Simulation summary

DFT (r2SCAN) gives Sb substituting for Ge in plane 3 of the Si0.5Ge0.5/amorphous Ni0.50(Si,Ge)0.50 interface (site 4, coordinated by 4 Si, sample 2) a dopant-induced volume change ΔV of 7.83 Å3, a residual energy following removal of the dopant impurity of -0.0028 eV and a magnitude of the residual volume change ΔV_res after dopant removal of 0.049 Å3.
DFT (r2SCAN) predicts that C_Si in the film at the a-Ti0.50Si0.50/Si interface (sample 1, site 1, neighbors: 4 Ti, 1 Si) has a dopant-induced volume change ΔV of -12.2 Å3, a residual energy following removal of the dopant impurity of 0.00029 eV and a magnitude of the residual volume change ΔV_res after dopant removal of 0.057 Å3.
DFT (r2SCAN) predicts that B for Ge in plane 3 (site 2, with 4 Ge as neighbours) at a contact of amorphous Ti0.50Ge0.50 on Ge, sample 1 has a dopant-induced volume change ΔV of -14.2 Å3, a residual energy following removal of the dopant impurity of 0.00037 eV and a magnitude of the residual volume change ΔV_res after dopant removal of 0.13 Å3.
DFT (r2SCAN) predicts that substitutional S on Ge site 3 of plane 3, with 3 Ge and 1 Si nearest neighbors, in sample 4 of an amorphous Ti0.62(Si,Ge)0.38 contact to Si0.5Ge0.5 has a dopant-induced volume change ΔV of -1.44 Å3, a residual energy following removal of the dopant impurity of 0.00027 eV and a magnitude of the residual volume change ΔV_res after dopant removal of 0.060 Å3.
DFT (r2SCAN) predicts that the arsenic dopant occupying germanium site 6, surrounded by 7 Ti, 1 Ge and 1 Si, in the film of an a-Ti0.50(Si,Ge)0.50-on-Si0.5Ge0.5 contact (sample 4) has a dopant-induced volume change ΔV of 0.0291 Å3, a residual energy following removal of the dopant impurity of 0.00010 eV and a magnitude of the residual volume change ΔV_res after dopant removal of 0.050 Å3.
DFT (r2SCAN) gives Ga_Si at the a-Ti0.62(Si,Ge)0.38/Si0.5Ge0.5 interface (sample 3, plane 3, site 1, coordinated by 4 Si) a dopant-induced volume change ΔV of 0.823 Å3, a residual energy following removal of the dopant impurity of 0.00035 eV and a magnitude of the residual volume change ΔV_res after dopant removal of 0.11 Å3.
DFT (r2SCAN) predicts that P_Si in the film at the a-Ti0.33Si0.67/Si interface (sample 1, site 12, neighbors: 4 Ti, 4 Si) has a dopant-induced volume change ΔV of -0.495 Å3, a residual energy following removal of the dopant impurity of 0.00044 eV and a magnitude of the residual volume change ΔV_res after dopant removal of 0.31 Å3.
DFT (r2SCAN) predicts that boron replacing silicon at site 1 (surrounded by 1 Ti and 4 Si) in atomic plane 1 of sample 4 of an amorphous Ti0.50Si0.50 contact on silicon has a dopant-induced volume change ΔV of -11.9 Å3, a residual energy following removal of the dopant impurity of -5e-05 eV and a magnitude of the residual volume change ΔV_res after dopant removal of 0.0039 Å3.
DFT (r2SCAN) predicts that substitutional P on Ge site 3 of plane 5, with 2 Ge and 2 Si nearest neighbors, in sample 22 of an amorphous Ti0.50(Si,Ge)0.50 contact to Si0.5Ge0.5 has a dopant-induced volume change ΔV of -1.38 Å3, a residual energy following removal of the dopant impurity of 0.00044 eV and a magnitude of the residual volume change ΔV_res after dopant removal of 0.21 Å3.
DFT (r2SCAN) gives a-Ni0.50Si0.50/Si (contact sample 3, dopant: Se_Si, plane 1, site 1, NN: 4 Si) a dopant-induced volume change ΔV of 5.57 Å3, a residual energy following removal of the dopant impurity of 0.0015 eV and a magnitude of the residual volume change ΔV_res after dopant removal of 0.41 Å3.
DFT (r2SCAN) predicts that As_Si in the film at the a-Ni0.50Si0.50/Si interface (sample 3, site 1, neighbors: 1 Ni, 3 Si) has a dopant-induced volume change ΔV of 3.06 Å3, a residual energy following removal of the dopant impurity of 0.0014 eV and a magnitude of the residual volume change ΔV_res after dopant removal of 0.10 Å3.
DFT (r2SCAN) gives a substitutional carbon impurity at the a-Ti0.62(Si,Ge)0.38-on-Si0.5Ge0.5 contact (sample 1, atomic plane 3, Si site 1, first shell of 2 Ge and 2 Si) a dopant-induced volume change ΔV of -15.4 Å3, a residual energy following removal of the dopant impurity of 0.00056 eV and a magnitude of the residual volume change ΔV_res after dopant removal of 0.16 Å3.
DFT (r2SCAN) gives B for Si in plane 3 (site 4, with 4 Si as neighbours) at a contact of amorphous Pt0.50Si0.50 on Si, sample 2 a dopant-induced volume change ΔV of -10.5 Å3, a residual energy following removal of the dopant impurity of 0.00041 eV and a magnitude of the residual volume change ΔV_res after dopant removal of 0.30 Å3.
DFT (r2SCAN) predicts that the In-on-Ge substitutional defect with 5 Ti and 1 Ge neighbours in the amorphous Ti0.50(Si,Ge)0.50 overlayer on Si0.5Ge0.5 (contact sample 13, site 1) has a dopant-induced volume change ΔV of 2.16 Å3, a residual energy following removal of the dopant impurity of 0.00088 eV and a magnitude of the residual volume change ΔV_res after dopant removal of 0.013 Å3.
DFT (r2SCAN) gives a-Pt0.50Si0.50/Si (contact sample 1, dopant: Sb_Si, plane 1, site 1, NN: 4 Si) a dopant-induced volume change ΔV of 7.87 Å3, a residual energy following removal of the dopant impurity of 0.00060 eV and a magnitude of the residual volume change ΔV_res after dopant removal of 0.23 Å3.
DFT (r2SCAN) predicts that the Se-doped a-Ti0.50(Si,Ge)0.50 contact on Si0.5Ge0.5 (wide sample 3, dopant on Ge site 7 in layer 1, coordination 3 Ti + 2 Ge + 1 Si) has a dopant-induced volume change ΔV of 2.49 Å3, a residual energy following removal of the dopant impurity of 0.00080 eV and a magnitude of the residual volume change ΔV_res after dopant removal of 0.014 Å3.
DFT (r2SCAN) gives S for Si in plane 2 (site 1, with 4 Si as neighbours) at a contact of amorphous Ti0.33Si0.67 on Si, sample 2 a dopant-induced volume change ΔV of 0.0304 Å3, a residual energy following removal of the dopant impurity of 0.00039 eV and a magnitude of the residual volume change ΔV_res after dopant removal of 0.68 Å3.
DFT (r2SCAN) predicts that a-Ti0.50Si0.50/Si (contact sample 14, dopant: Sb_Si, plane 4, site 4, NN: 4 Si) has a dopant-induced volume change ΔV of 9.08 Å3, a residual energy following removal of the dopant impurity of 0.00025 eV and a magnitude of the residual volume change ΔV_res after dopant removal of 0.089 Å3.
DFT (r2SCAN) gives Al_Si in the film at the a-Ti0.50Si0.50/Si interface (sample 2, site 5, neighbors: 6 Ti, 3 Si) a dopant-induced volume change ΔV of 0.932 Å3, a residual energy following removal of the dopant impurity of 0.00018 eV and a magnitude of the residual volume change ΔV_res after dopant removal of 0.18 Å3.
DFT (r2SCAN) predicts that a substitutional tin impurity at the a-Ti0.33(Si,Ge)0.67-on-Si0.5Ge0.5 contact (sample 4, atomic plane 3, Si site 2, first shell of 1 Ge and 3 Si) has a dopant-induced volume change ΔV of 7.81 Å3, a residual energy following removal of the dopant impurity of 0.00070 eV and a magnitude of the residual volume change ΔV_res after dopant removal of 0.24 Å3.
DFT (r2SCAN) predicts that a-Ti0.50Si0.50/Si (wide contact sample 7, dopant: Se_Si, plane 3, site 5, NN: 4 Si) has a dopant-induced volume change ΔV of 6.15 Å3, a residual energy following removal of the dopant impurity of 0.00075 eV and a magnitude of the residual volume change ΔV_res after dopant removal of 0.14 Å3.
DFT (r2SCAN) gives Ga_Si in the film at the a-Ti0.50Si0.50/Si interface (sample 8, site 13, neighbors: 6 Ti, 1 Si) a dopant-induced volume change ΔV of 2.51 Å3, a residual energy following removal of the dopant impurity of 0.0019 eV and a magnitude of the residual volume change ΔV_res after dopant removal of 0.024 Å3.
DFT (r2SCAN) gives a-Hf0.50Si0.50/Si (contact sample 3, dopant: P_Si, plane 4, site 1, NN: 4 Si) a dopant-induced volume change ΔV of 1.47 Å3, a residual energy following removal of the dopant impurity of 0.00024 eV and a magnitude of the residual volume change ΔV_res after dopant removal of 0.27 Å3.
DFT (r2SCAN) gives B_Si in the film at the a-Hf0.50Si0.50/Si interface (sample 3, site 1, neighbors: 3 Hf, 2 Si) a dopant-induced volume change ΔV of -13.3 Å3, a residual energy following removal of the dopant impurity of 0.0027 eV and a magnitude of the residual volume change ΔV_res after dopant removal of 0.50 Å3.
DFT (r2SCAN) gives As_Ge in the film at the a-Ti0.50Ge0.50/Ge interface (sample 2, site 7, neighbors: 4 Ti, 1 Ge) a dopant-induced volume change ΔV of -0.897 Å3, a residual energy following removal of the dopant impurity of 0.00017 eV and a magnitude of the residual volume change ΔV_res after dopant removal of 0.028 Å3.
DFT (r2SCAN) gives indium replacing silicon at site 1 (surrounded by 3 Ti and 3 Si) in atomic plane 1 of sample 11 of an amorphous Ti0.50Si0.50 contact on silicon a dopant-induced volume change ΔV of 7.42 Å3, a residual energy following removal of the dopant impurity of 0.00091 eV and a magnitude of the residual volume change ΔV_res after dopant removal of 0.13 Å3.
DFT (r2SCAN) predicts that tin replacing silicon at site 4 (surrounded by 1 Ti and 4 Si) in atomic plane 2 of sample 15 of an amorphous Ti0.50Si0.50 contact on silicon has a dopant-induced volume change ΔV of 8.93 Å3, a residual energy following removal of the dopant impurity of 0.0016 eV and a magnitude of the residual volume change ΔV_res after dopant removal of 0.18 Å3.
DFT (r2SCAN) predicts that As_Si in the film at the a-Ti0.50Si0.50/Si interface (sample 1, site 9, neighbors: 6 Ti, 3 Si) has a dopant-induced volume change ΔV of 2.53 Å3, a residual energy following removal of the dopant impurity of 0.00043 eV and a magnitude of the residual volume change ΔV_res after dopant removal of 0.0097 Å3.
DFT (r2SCAN) predicts that Al for Si in plane 1 (site 1, with 2 Ge and 2 Si as neighbours) at a contact of amorphous Ti0.50(Si,Ge)0.50 on Si0.5Ge0.5, sample 13 has a dopant-induced volume change ΔV of 3.28 Å3, a residual energy following removal of the dopant impurity of 0.00062 eV and a magnitude of the residual volume change ΔV_res after dopant removal of 0.010 Å3.
DFT (r2SCAN) predicts that a-Pt0.50Si0.50/Si (contact sample 1, dopant: Se_Si, plane 1, site 1, NN: 4 Si) has a dopant-induced volume change ΔV of 4.51 Å3, a residual energy following removal of the dopant impurity of 0.0018 eV and a magnitude of the residual volume change ΔV_res after dopant removal of 0.16 Å3.
DFT (r2SCAN) gives a-Pt0.50Si0.50/Si (contact sample 2, dopant: As_Si, plane 2, site 4, NN: 4 Si) a dopant-induced volume change ΔV of 3.62 Å3, a residual energy following removal of the dopant impurity of 0.00065 eV and a magnitude of the residual volume change ΔV_res after dopant removal of 0.27 Å3.
DFT (r2SCAN) predicts that B for Si in plane 3 (site 1, with 4 Si as neighbours) at a contact of amorphous Co0.50Si0.50 on Si, sample 3 has a dopant-induced volume change ΔV of -10.5 Å3, a residual energy following removal of the dopant impurity of -0.022 eV and a magnitude of the residual volume change ΔV_res after dopant removal of 0.38 Å3.